## HfCp2Cl2 adsorbed on amorphous SiO2 with 4.1 OH per nm², 0.69 intact molecules per nm²
rev-vdW-DF2//r2SCAN+rVV10 results
remark: the same calculation in r2SCAN+rVV10 missed its lab check; one small patch, and a learned potential made the glass; the surface is metastable, as it has a lower form
adsorption energy E_ads (negative = exothermic): -1.16 eV

## adsorbed BI3 on bare Cu(111), 1.14 intact molecules per nm²
rev-vdW-DF2 results
remark: the same calculation in r2SCAN+rVV10 missed its lab check; at best metastable, as a reacted form is lower in r2SCAN+rVV10
adsorption energy E_ads (negative = exothermic): -1.91 eV

## RuCp2 adsorbed on Ru(10-11)
optB88-vdW//rev-vdW-DF2 results
remark: the same calculation in rev-vdW-DF2 missed its lab check
E_ads (negative if bound): -1.27 eV
formation energy relative to Ru(s), CH4(g) and H2(g): 10.70 eV

## ZnMe2 adsorbed on β-Si3N4(0001) with 6.0 NH2 and 6.0 NH per nm², 0.67 intact molecules per nm²
r2SCAN+rVV10 results
remark: not checked against measurements
adsorption energy E_ads (negative = exothermic): -0.62 eV

## H2 adsorbed on bare AlN(10-10), coverage 1.08 per nm², intact
rev-vdW-DF2//r2SCAN+rVV10 results
remark: not checked against measurements; at best metastable, as a reacted form is lower in r2SCAN+rVV10
adsorption energy E_ads (negative = exothermic): -0.22 eV

## BMe3 adsorbed on bare Ge(100), with buckled dimers (p(2×2)), 0.78 intact molecules per nm²
HSE06-D3//r2SCAN+rVV10 results
remark: the same calculation in r2SCAN+rVV10 missed its lab check
adsorption energy E_ads (negative = exothermic): -0.57 eV

## TiCp(OMe)3 adsorbed on hydroxylated α-Al2O3(0001), with 15.3 bridging OH per nm², 0.73 intact molecules per nm²
RPBE-D3//r2SCAN+rVV10 results
remark: not checked against measurements
adsorption energy E_ads (negative = exothermic): -1.08 eV

## Zr(NEtMe)4 adsorbed on bare MgO(100), coverage 0.71 per nm², intact
RPBE-D3//r2SCAN+rVV10 results
remark: not checked against measurements
adsorption energy E_ads (negative = exothermic): -2.13 eV

## atomic Cl adsorbed on Ni/Si-terminated NiSi(111) precovered with 3.5 Cl per nm², A = 1.16 nm²
r2SCAN+rVV10//rev-vdW-DF2 results
remark: the same calculation in rev-vdW-DF2 missed its lab check on clean surfaces
E_ads (negative if bound): -3.42 eV
adsorption energy relative to that on the clean surface (positive = destabilized): 0.55 eV

## CO2 on mono-Cl-terminated Si(100)-(2×1), both dimer atoms carrying one Cl each, 0.85 intact molecules per nm²
r2SCAN+rVV10 results
remark: not checked against measurements
adsorption energy E_ads (negative = exothermic): -0.15 eV

## CO on O-terminated TiN(111), with 1 ML O in the next-layer N sites and 1/3 of the O atoms capped by H, 1.08 intact molecules per nm²
r2SCAN+rVV10 results
remark: not checked against measurements; an idealized termination
adsorption energy E_ads (negative = exothermic): -0.27 eV

## SiH3(NMe2) adsorbed on hydroxylated β-Ga2O3(010), with 5.8 terminal OH and 5.8 bridging OH per nm², 0.73 intact molecules per nm²
ωB97M-V//r2SCAN+rVV10 results
remark: not checked against measurements
adsorption energy E_ads (negative = exothermic): -0.75 eV

## ZnMe2 adsorbed on bare NiAl(110), 1.08 intact molecules per nm²
vdW-DF2 results
remark: the same calculation in r2SCAN+rVV10 missed its lab check; at best metastable, as a reacted form is lower in r2SCAN+rVV10
adsorption energy E_ads (negative = exothermic): -0.31 eV

## SiH3N(C(CH3)(NCH3))(CH3)* on Ni-terminated δ-Ni2Si(100) (b < a < c setting)
r2SCAN+rVV10//rev-vdW-DF2 results
remark: the same calculation in rev-vdW-DF2 missed its lab check; some starts fell apart, so it may be short-lived
E_ads (negative if bound): -3.22 eV
formation energy with CH4(g), NH3(g), SiH4(g) and H2(g) as reference species: 1.65 eV

## atomic O adsorbed on hydroxylated monoclinic ZrO2(001) (bridging OH: 7.5 nm⁻²), coverage of 0.93 nm⁻²
r2SCAN+rVV10 results
remark: not checked against measurements; a bond of the surface opens
adsorption energy E_ads (negative = exothermic): -2.31 eV
adsorption energy using one-half the total energy of free O2 as the zero: 0.52 eV

## Mo(CO)6 on hydroxyl-covered wurtzite ZnO (10-10) with μ1-OH, bridging OH and H2O densities of 3.0, 3.0 and 3.0 nm⁻², respectively, 0.75 intact molecules per nm²
rev-vdW-DF2//r2SCAN+rVV10 results
remark: not checked against measurements
adsorption energy E_ads (negative = exothermic): -0.38 eV